| compound | symmetry | system | method | remark | emission FWHM at 0 K for electron capture in charge state +1 [eV] |
|---|---|---|---|---|---|
| monoclinic hafnium(IV) oxide | #14 | vanadium dopant on a Hf site, net spin moment: 0 μB for charge +1, 1 μB for charge 0 | hybrid DFT (HSE06) | such values missed their lab check | 0.54 |